DFT results

CH3C(O)CCHC(CCH)CH(C)CH2(a) → CH2CH(C)C(CCH)CHC(a) + CH3CO(a) on the ruthenium (10-15) surface was studied in rev-vdW-DF2 (remark: this method missed its lab check), where its intrinsic activation energy of the surface step, from the adsorbed reactant equals 0.65 eV. An O atom (bonded to 1 In and 2 Zn; 3.42 Å from the defect) at interstitial H (charge +1; as a hydroxyl; nearest metals Zn at 2.5 Å, Zn at 2.6 Å, In at 2.7 Å, In at 2.8 Å and Ga at 2.9 Å) in amorphous In-Ga-Zn oxide (In:Ga:Zn = 1:1:2) was studied in HSE06 on r2SCAN geometries (remark: such values missed their lab check; a learned potential made the glass; includes a lasting rearrangement of the glass), where its oxygen-17 quadrupolar coupling C_Q equals -2.51 MHz. Within LAK with a full core hole on r2SCAN geometries, an O atom (neighbours Ga at 2.05 Å (which has 6 O), In at 2.11 Å (6 O), In at 2.15 Å (3 O), In at 2.25 Å (5 O); 2.14 Å from the defect) at an O vacancy (charge 0; the missing O was bonded to 3 In and 1 Ga; nearest metals In at 1.7 Å, In at 2.2 Å, Ga at 2.2 Å, In at 2.3 Å and Ga at 3.5 Å) in non-crystalline InGaZnO4 (remark: such values missed their lab check; a learned potential made the glass; it may ionize in a larger cell) is found to have an E_onset(with defect) − E_onset(without defect) for the same atom's O K-edge absorption of -0.12 eV and a change in oxygen K-edge X-ray absorption centroid energy from that of the same atom without the defect of -0.21 eV. Within a mean-field microkinetic model on RPBE//rev-vdW-DF2 (worse than guessing on published processes), thermal ALD of WSi2 on Si-terminated tetragonal WSi2(112) using WCl5 and then SiH4 (doses: 10 Pa for 2 s then 100 Pa for 10 s, with 5 s purges) (remark: this model missed its lab check; some by-products' volatility is assumed; saturation is unsure, as dense layers rebuild the surface; no growth of WSi2; that may be false, as this functional puts deposition too far uphill; not yet steady) is found to have a net growth per cycle of silicon at a deposition temperature of 100 °C of -0.012 atoms/nm², a net growth per cycle of tungsten at a deposition temperature of 100 °C of 0.00 atoms/nm², a net growth per cycle of silicon at a deposition temperature of 200 °C of 0.00 atoms/nm² and a net growth per cycle of tungsten at a deposition temperature of 200 °C of 0.029 atoms/nm². A vacancy of Si next to interstitial Li in diamond cubic Si (space group Fd-3m) (net spin 2 μB at charge +1 and 3 μB at charge 0) was studied in r2SCAN (remark: the spin is unsure; from an extrapolated curve; such values missed their lab check), where its structural relaxation energy of the q = +1 state from the atomic positions of the q = 0 state equals 0.13 eV and its Huang–Rhys factor on the q = +1 potential energy surface, starting from the q = 0 structure equals 9.1. a freestanding (111)-oriented film of R3-phase HfO2 (5 cation layers thick) (indexed on a 5.1 × 5.1 × 5.1 Å cell, at +1.5% biaxial strain, bare, faces named by its polarization as cut) was studied in r2SCAN+rVV10 (remark: not checked against measurements), where its in-plane normal stress of the equally strained bulk along the 7.24 Å lattice vector (positive in tension) equals 5.35 GPa, its normal stress in the film plane at 90° to the 7.24 Å cell edge for bulk material under identical strain (compression negative) equals 5.35 GPa and its absolute value of the bulk shear stress τxy at the film's strain (x along the 7.24 Å lattice vector, z along the film normal) equals 0.00 GPa. scandium-doped tetragonal ZrO2 (space group P42/nmc) with Sc on 6.25% of its cation sites and compensating vacancies on 1.56% of its O sites (on a (001) polar-phase template at -3% epitaxial strain, in its own energetically favored orientation, one Zr30Sc2O63 quasirandom configuration) was studied in LDA (remark: not checked against measurements), where its short lattice constant of the pseudocubic cell equals 4.865 angstrom, its intermediate pseudo-cubic cell parameter equals 5.045 angstrom and its max(apc, bpc, cpc) equals 5.131 angstrom. Within RPBE//rev-vdW-DF2, the surface reaction H2* → 2 H* over the Al-terminated (100) plane of RuAl (remark: not checked against measurements) is found to have a reaction energy at infinite separation of the adsorbed species of -0.33 eV. Within BEEF-vdW on rescaled rev-vdW-DF2 geometries, C in place of one Ti atom 1.3 Å below the Al-terminated Al3Ti(110) surface (C relaxes off the site) (remark: the same calculation in rev-vdW-DF2 missed its lab check on pure metals; metastable, as a structure with a displaced host atom lies lower) is found to have a formation energy of substitutional C at the Ti site with respect to CH4(g) − 2 H2(g) and Ti(s) of 4.40 eV and a segregation energy relative to the equivalent site 4.0 Å below the surface (negative if this site is favored) of -0.04 eV. the gas-phase dissociative ionization e⁻ + P(OMe)2 → P(OMe) + OCH3⁺ (rearranged) + 2 e⁻ was studied in CCSD(T)//ωB97X-D3(BJ) (remark: not checked against measurements), where its 0 K thermochemical threshold energy equals 10.74 eV. Within RPBE, a pseudomorphic Fe film on Co(0001) (remark: the same calculation in r2SCAN+rVV10 missed its lab check on wetting) is found to have a differential formation energy per atom of monolayer 1, unstrained bulk metal reference (wetting if negative) of 0.20 eV, a differential formation energy per atom of monolayer 2 (reference: unstrained bulk metal) of 0.07 eV, a differential formation energy per atom of monolayer 3 (reference: unstrained bulk metal) of 0.12 eV, a first-monolayer wetting energy per unit area relative to the bulk metal (negative = wetting) of 0.57 J/m², an Eb(1 ML) = (E_slab + N E_atom − EML/slab)/N of 4.07 eV and a subsurface burial energy of the first monolayer, per atom (negative if burial is favored) of -0.07 eV. Within PBEsol on r2SCAN geometries, Zn_Rh at the ISF on the (111) plane in cubic Rh (space group Fm-3m, cubic) (remark: not checked against measurements) is found to have an E_seg at the site nearest the fault plane, negative for binding of -0.156 eV.